DFT results

NaCu$_{2}$SbSe$_{4}$ in I$\bar{4}$2m, No. 121 by HSE → total magnetic moment per atom 0.0 μB/atom
Ra$_{2}$U$_{2}$O$_{7}$ in Imma, No. 74 by r²SCAN+U → total magnetic moment per atom 0.0 μB/atom
Cs$_{6}$Cd$_{6}$Te$_{11}$ in Pbam, No. 55 by r²SCAN+rVV10 → total magnetic moment per atom 0.0 μB/atom
Sc$_{2}$NbN$_{3}$ in P$\bar{3}$m1, No. 164 by r²SCAN → total magnetic moment per atom 0.0 μB/atom
La$_{2}$Zn$_{3}$Ga$_{6}$ in P$\bar{6}$2m, No. 189 by r²SCAN → total magnetic moment per atom 0.0 μB/atom
Ru$_{2}$ZnAs$_{2}$ in P$\bar{4}$c2, No. 116 by HSE → total magnetic moment per atom 0.0 μB/atom
Y$_{4}$Zn$_{3}$Ga in R$\bar{3}$m, No. 166 by r²SCAN → total magnetic moment per atom 0.0 μB/atom
CuCd$_{2}$GaS$_{4}$ in Cm, No. 8 by r²SCAN → total magnetic moment per atom 0.0 μB/atom
AgGe2P3 in Cmc21 by HSE06+D3 → total magnetic moment per atom 0.0 μB/atom
TlPF$_{6}$ (thallous hexafluorophosphate) in Pa$\bar{3}$, No. 205 by r²SCAN+rVV10 → total magnetic moment per atom 0.0 μB/atom
BaMg$_{4}$SnBi$_{2}$ in R$\bar{3}$m, No. 166 by HSE → total magnetic moment per atom 0.0 μB/atom
Si$_{2}$ON$_{2}$ (disilicon dinitride oxide) in Pbcn, No. 60 by r²SCAN → total magnetic moment per atom 0.0 μB/atom
NaTaMoO6 in P1 by r²SCAN+U → total magnetic moment per atom 0.0 μB/atom
IrPdIn2 in P21 by r²SCAN+rVV10 → total magnetic moment per atom 0.0 μB/atom
Ra$_{3}$Bi$_{4}$O$_{12}$ in Cmmm, No. 65 by GGA-PBEsol → total magnetic moment per atom 0.0 μB/atom
Ba$_{2}$OsO$_{6}$ in Fm$\bar{3}$m, No. 225 by r²SCAN → total magnetic moment per atom 0.0 μB/atom
β-cadmium tellurite in Pnma, No. 62 by r²SCAN → total magnetic moment per atom 0.0 μB/atom
Ti$_{3}$S$_{4}$ in P$\bar{3}$m1, No. 164 by rev-vdW-DF2 → total magnetic moment per atom 0.0 μB/atom
Ga$_{4}$Te$_{5}$ in R32, No. 155 by r²SCAN+rVV10 → total magnetic moment per atom 0.0 μB/atom
Cd$_{3}$Sb$_{2}$O$_{8}$ in C2/c, No. 15 by r²SCAN → total magnetic moment per atom 0.0 μB/atom
Li$_{5}$Zn$_{2}$Ni$_{3}$In$_{5}$O$_{15}$ in Cmcm, No. 63 by r²SCAN → total magnetic moment per atom 0.0 μB/atom
Na$_{2}$Ta$_{3}$S$_{6}$ in P$\bar{6}$2m, No. 189 by r²SCAN → total magnetic moment per atom 0.0 μB/atom
NF3·HF in P-1 by r²SCAN+rVV10 → total magnetic moment per atom 0.0 μB/atom
TlLaW$_{2}$O$_{8}$ in I$\bar{4}$, No. 82 by r²SCAN+rVV10 → total magnetic moment per atom 0.0 μB/atom
PtTaN$_{2}$ in P6$_{3}$/mmc, No. 194 by r²SCAN → total magnetic moment per atom 0.0 μB/atom
BeNH (beryllium imide) in P4/nmm, No. 129 by vdW-DF-cx → total magnetic moment per atom 0.0 μB/atom
Sc$_{7}$Ge$_{2}$N$_{10}$ in P$\bar{3}$m1, No. 164 by r²SCAN → total magnetic moment per atom 0.0 μB/atom
B$_{2}$AsP in Pna2$_{1}$, No. 33 by HSE → total magnetic moment per atom 0.0 μB/atom
MgSn$_{3}$Se$_{4}$S$_{2}$Cl$_{2}$ in P$\bar{3}$m1, No. 164 by r²SCAN+rVV10 → total magnetic moment per atom 0.0 μB/atom
Ba$_{2}$Ta$_{2}$O$_{7}$ in Cmcm, No. 63 by r²SCAN → total magnetic moment per atom 0.0 μB/atom
ZnTaO$_{3}$ in P$\bar{1}$, No. 2 by r²SCAN → total magnetic moment per atom 0.0 μB/atom
Cs$_{6}$Rb$_{2}$Pd in Fm$\bar{3}$m, No. 225 by r²SCAN+rVV10 → total magnetic moment per atom 0.0 μB/atom